WFeRu2 [P4/mmm]; r2SCAN meta-GGA (remark: metallic, and in good metals electrons carry most of the heat); bulk over shear modulus 2.61; longitudinal sound speed 5.51 km/s; transverse sound speed 2.77 km/s; mean sound speed 3.11 km/s; Debye temperature 387 K; minimum lattice thermal conductivity 1.1 W/(m K)
monoclinic C14H12BClN2O2 [C2/m]; r2SCAN+rVV10; electron mass (along b) 10 m_e
tetragonal B2BaIrRh [I-4m2]; r2SCAN meta-GGA; mean Bader charge (Ba) 1.30 e; mean Bader charge (Rh) -0.34 e; mean Bader charge (Ir) -0.69 e; mean Bader charge (B) -0.13 e
monoclinic CoLi2O12P4 [C2/c]; r2SCAN+U; site moments (Co) 2.64 μB
cubic AgCu7F12 [Im-3]; r2SCAN meta-GGA; magnetisation 0.20 T; spin polarisation at Fermi level -100 %
monoclinic B2CMn2Y2 [C2/m]; r2SCAN meta-GGA; elastic constant (C44) 60.7 GPa; elastic constant (C55) 79.9 GPa; elastic constant (C66) 74.5 GPa; elastic constant (C15) -5.9 GPa; elastic constant (C25) 13.9 GPa; elastic constant (C35) -23.5 GPa
K2CuBr5 [I4mm]; HSE06 hybrid DFT; calculated band gap 0.8 eV
Chevrel phase Mo6Se8Tm; r2SCAN meta-GGA; states at the Fermi level 0.49 per eV per atom
orthorhombic CuSe5Ta2 [Cmcm]; r2SCAN+rVV10; mean interband ε2 from 800 to 2500 nm 5.7
KLi2CeBr6 [R3]; r2SCAN+U; net magnetic moment 0.1 μB per atom
trigonal CrLiO4Rb [P31c]; r2SCAN meta-GGA; bulk over shear modulus 2.20; longitudinal sound speed 4.16 km/s; transverse sound speed 2.22 km/s; mean sound speed 2.48 km/s; Debye temperature 291 K; minimum lattice thermal conductivity 0.74 W/(m K)
Tb2Ni2In [Cmmm]; r2SCAN meta-GGA; formation energy -0.6 eV per atom